Computed values

formula, space group, case, method, remark, result
ordered inverse spinel Zn2SnO4, "P4122, #91", "B interstitial, with the pure elements as reservoirs", rev-vdW-DF2 with HSE06 band edges, a lower state may be missing; not checked against measurements, formation energy (EF = Eg/2) -2.49 eV; equilibrium charge state for a mid-gap Fermi level 3 e
luzonite Ga0.75Al0.25As, -, "Sr substitutional on Ga, an ordered alloy, with the pure elements as reservoirs", HSE06 hybrid DFT, a lower state may be missing; not checked against measurements, formation energy (EF = Eg/2) 1.15 eV; equilibrium charge state for a mid-gap Fermi level -1 e; formation energy in the 0 charge state with the Fermi level at the valence band maximum 1.54 eV; formation energy in the -1 charge state with the Fermi level at the valence band maximum 1.98 eV
MgZnSe2, P-4m2, "interstitial Ru, an ordered alloy, with the pure elements as reservoirs", HSE06 hybrid DFT, a lower state may be missing; a hybrid suits this metal reservoir poorly; not checked against measurements, formation energy (EF = Eg/2) 2.62 eV; equilibrium charge state for a mid-gap Fermi level 1 e; formation energy in the +2 charge state with the Fermi level at the valence band maximum -0.03 eV; formation energy in the +1 charge state with the Fermi level at the valence band maximum 1.15 eV; formation energy in the 0 charge state with the Fermi level at the valence band maximum 3.13 eV
Ga3AlP4, P-43m, "Ru on Al's site, an ordered alloy, with the pure elements as reservoirs", rev-vdW-DF2 with HSE06 band edges, not checked against measurements, formation energy (EF = Eg/2) 2.57 eV; equilibrium charge state for a mid-gap Fermi level 0.00 e
ordered AlSb0.5As0.5, "P-4m2, #115", "Co substitutional on Al, an ordered alloy, with the pure elements as reservoirs", rev-vdW-DF2 with HSE06 band edges, not checked against measurements, formation energy (EF = Eg/2) 1.99 eV; equilibrium charge state for a mid-gap Fermi level 0.00 e
As2Se3, C2/m, "I on Se's site, on the 4i site with 3 As neighbours at a mean 2.58 Å, with the pure elements as reservoirs", r²SCAN+rVV10 with HSE06 band edges, not converged with the cell's size; not checked against measurements, formation energy (EF = Eg/2) 0.24 eV; equilibrium charge state for a mid-gap Fermi level 1 e
ferroelectric LiNbO3, -, "Re substitutional on Li, with the pure elements as reservoirs", HSE06 hybrid DFT, a hybrid suits this metal reservoir poorly; not checked against measurements, formation energy (EF = Eg/2) 1.16 eV; equilibrium charge state for a mid-gap Fermi level 4 e; formation energy in the +5 charge state with the Fermi level at the valence band maximum -11.51 eV; formation energy in the +4 charge state with the Fermi level at the valence band maximum -9.10 eV; formation energy in the +3 charge state with the Fermi level at the valence band maximum -6.50 eV; formation energy in the +2 charge state with the Fermi level at the valence band maximum -2.74 eV
ferroelectric LiTaO3, "R3c, #161", "Cu substitutional on Ta, with the pure elements as reservoirs", r²SCAN with HSE06 band edges, not checked against measurements, formation energy (EF = Eg/2) 10.07 eV; equilibrium charge state for a mid-gap Fermi level -2 e
ordered Mg0.25Zn0.75Se, "P-43m, #215", "Sn substitutional on Se, an ordered alloy, with the pure elements as reservoirs", rev-vdW-DF2 with HSE06 band edges, not checked against measurements, formation energy (EF = Eg/2) 3.96 eV; equilibrium charge state for a mid-gap Fermi level 0.00 e
HfSiO4, I41/amd, "Se on O's site, with the pure elements as reservoirs", HSE06 hybrid DFT, not checked against measurements, formation energy (EF = Eg/2) 7.30 eV; equilibrium charge state for a mid-gap Fermi level 0.00 e; formation energy in the +4 charge state with the Fermi level at the valence band maximum -0.64 eV; formation energy in the +2 charge state with the Fermi level at the valence band maximum 3.16 eV; formation energy in the +1 charge state with the Fermi level at the valence band maximum 5.15 eV; formation energy in the 0 charge state with the Fermi level at the valence band maximum 7.30 eV
zinc-blende CdTe, "F-43m, #216", "As substitutional on Te, with the pure elements as reservoirs", rev-vdW-DF2 with HSE06 band edges, not checked against measurements, formation energy (EF = Eg/2) 1.07 eV; equilibrium charge state for a mid-gap Fermi level -1 e
ordered In0.5Al0.5P, "P-4m2, #115", "Ca substitutional on In, with the pure elements as reservoirs", HSE06 hybrid DFT, not checked against measurements, formation energy (EF = Eg/2) -0.23 eV; equilibrium charge state for a mid-gap Fermi level -1 e; formation energy in the 0 charge state with the Fermi level at the valence band maximum 0.68 eV; formation energy in the -1 charge state with the Fermi level at the valence band maximum 0.91 eV
BiSbTe3, "P2/m, #10", "Cl interstitial, an ordered alloy, with the pure elements as reservoirs", rev-vdW-DF2 with HSE06 band edges, an unsure finite-size correction; a lower state may be missing; not converged with the cell's size; not checked against measurements, formation energy (EF = Eg/2) 0.18 eV; equilibrium charge state for a mid-gap Fermi level -1 e
tetragonal perovskite BaTiO3, -, "Bi substitutional on Ba, with the pure elements as reservoirs", rev-vdW-DF2 with HSE06 band edges, the perfect host is probably unstable at 0 K; not checked against measurements, formation energy (EF = Eg/2) 3.80 eV; equilibrium charge state for a mid-gap Fermi level 1 e
B1 PbS, -, "As substitutional on Pb, with the pure elements as reservoirs", rev-vdW-DF2 with HSE06 band edges, not checked against measurements, formation energy (EF = Eg/2) 1.50 eV; equilibrium charge state for a mid-gap Fermi level 1 e
orthorhombic Sb2S3, -, "C substitutional on Sb, on the 4c site with 5 S neighbours at a mean 2.70 Å, with the pure elements as reservoirs", rev-vdW-DF2 with HSE06 band edges, not checked against measurements, formation energy (EF = Eg/2) 2.89 eV; equilibrium charge state for a mid-gap Fermi level 1 e